Computed values

formula; space group; method; G [GPa]; modulus of elasticity in tension [GPa]
Ti4SiC2; Cmcm; DFT (r2SCAN); 123; 304
KPt2S3; R-3m; r2SCAN+rVV10; 19; 50
Zr2Ti2C3; C2/m; DFT (r2SCAN); 140; 336
Sc2Al3; Fdd2, #43; r2SCAN+rVV10; 49; 123
Ca4N2HBr; R-3m, #166; DFT (r2SCAN); 40; 98
michenerite (BiPdTe); -; r2SCAN+rVV10; 32; 84
CuCr2O4; I41/amd; r2SCAN+rVV10; 75; 198
Ag2HgSiS4; I-42m; DFT (r2SCAN); 17; 46
Bi2Te2O7; C2/m; DFT (r2SCAN); 21; 52
quaternary Heusler MnCoNiSn; F-43m, #216; DFT (r2SCAN); 78; 201
Zr12Sn3VO32; I-42m, #121; DFT (r2SCAN); 44; 125
Ca2Pd2Si; Fdd2; DFT (LDA); 30; 80
Sb3O4F; P2/c, #13; r2SCAN+rVV10; 24; 61
Sr2Sn; Pnma, #62; r2SCAN+rVV10; 17; 41
Hf2PbB; P63/mmc; DFT (r2SCAN); 78; 191
Ta5Ni8; R-3m; DFT (r2SCAN); 66; 181